Calculated properties

VSe (space group P63/mmc) | r2SCAN meta-GGA (remark: not the ground state) | near-Fermi-level density of states (DOS, window half-width ≈ 0.4 eV): 0.189 states/eV per atom | DOS spin polarization near EF: 50.39 % | largest on-site spin moment: 2.655 μ_B
CaLaIr (space group Pnma), neutral Vac_{Ir}, 24-site supercell | r2SCAN meta-GGA | near-Fermi-level density of states (DOS, window half-width ≈ 0.4 eV): 0.690 states/eV per atom
rhombohedral LaNiO3, P_{Ni}, site fraction 1/8 | r²SCAN+rVV10 | near-Fermi-level density of states (DOS, window half-width ≈ 0.4 eV): 0.063 states/eV per atom | DOS spin polarization near EF: 90.53 % | net spin magnetization integrated over the cell: 9 μ_B | largest on-site spin moment: 1.305 μ_B
RhAgCu5Al (space group Pmm2) | DFT (PBEsol) | near-Fermi-level density of states (DOS, window half-width ≈ 0.4 eV): 0.464 states/eV per atom
Ir3Zn7 (space group P-1), Al_{Zn} (site 4 of 4), site fraction 1/21 | r²SCAN+rVV10 | near-Fermi-level density of states (DOS, window half-width ≈ 0.4 eV): 0.305 states/eV per atom
Sc5Ir3 (space group P-1), Ti substituting for Sc (site 2 of 3), 1 in 20 | DFT (PBEsol) | near-Fermi-level density of states (DOS, window half-width ≈ 0.4 eV): 0.789 states/eV per atom
ZrPtGe (space group P63mc), Sn substituting for Ge, 1 in 12 | DFT (PBEsol) | near-Fermi-level density of states (DOS, window half-width ≈ 0.4 eV): 0.261 states/eV per atom
La2Pd3ZnGe4 (space group C222), In substituting for Ge (site 2 of 3), 1 in 12 | HSE06 hybrid DFT | near-Fermi-level density of states (DOS, window half-width ≈ 0.4 eV): 0.330 states/eV per atom
Sr2AuIn6 (space group P-3m1), Sn_{In}, site fraction 1/36 | HSE12s | near-Fermi-level density of states (DOS, window half-width ≈ 0.4 eV): 0.440 states/eV per atom
V4InC2Sb (space group P-6m2), W_{V} (site 2 of 2), site fraction 1/16 | r2SCAN meta-GGA | near-Fermi-level density of states (DOS, window half-width ≈ 0.4 eV): 0.742 states/eV per atom
Ta5W2VC8 (space group Cm), neutral Va_{Ta} (site 1 of 5), 48-site supercell | DFT (PBEsol) | near-Fermi-level density of states (DOS, window half-width ≈ 0.4 eV): 0.349 states/eV per atom
Ta3Nb4N7 (space group I4/mmm) | DFT (PBEsol) | near-Fermi-level density of states (DOS, window half-width ≈ 0.4 eV): 0.439 states/eV per atom | VRH shear modulus G: 124.6 GPa | modulus of elasticity (Hill average): 333.3 GPa | stiffness matrix element C11: 504.0 GPa | stiffness matrix element C12: 353.9 GPa | stiffness matrix element C13: 189.2 GPa
CaF2-type NiSi2, Mo_{Ni}, site fraction 1/16 | r2SCAN meta-GGA (remark: doubtful) | near-Fermi-level density of states (DOS, window half-width ≈ 0.4 eV): 0.270 states/eV per atom
Fe7GaAl4 (space group P-3m1) | r2SCAN meta-GGA | near-Fermi-level density of states (DOS, window half-width ≈ 0.4 eV): 0.561 states/eV per atom | DOS spin polarization near EF: -42.34 % | largest on-site spin moment: 2.659 μ_B
SrY3In4 (space group P4/mmm) | HSE06 hybrid DFT | near-Fermi-level density of states (DOS, window half-width ≈ 0.4 eV): 0.470 states/eV per atom
Ti4NbCN4 (space group R-3m), neutral Vac_{Ti} (next to 3 C and 3 N), 40-site supercell | r2SCAN meta-GGA | near-Fermi-level density of states (DOS, window half-width ≈ 0.4 eV): 0.330 states/eV per atom